Simulation summary

Cs$_2$TlScCl$_6$ (space group Fm-3m, #225)
functional: DFT-HSE06
computed E$_g$ (direct): 4.66 eV

RbNd2CuS4 (space group Cmcm)
functional: DFT-HSE06
remark: 4f levels left out
computed E$_g$ (direct): 1.87 eV

Y$_2$Ru$_2$I (space group R-3m, #166)
functional: DFT-r2SCAN
ρ: 6.40 g/cm³
signed distance to the hull of all other phases (positive above): 52 meV/atom
crystal binding energy relative to isolated atoms: 5.07 eV atom⁻¹
electronic density of states at the Fermi level N(E$_F$): 0.34 per eV per atom

Li$_2$MgS$_2$ (space group P-3m1, #164)
functional: DFT-r2SCAN
ρ: 2.11 g/cm³
signed distance to the hull of all other phases (positive above): 21 meV/atom
crystal binding energy relative to isolated atoms: 3.71 eV atom⁻¹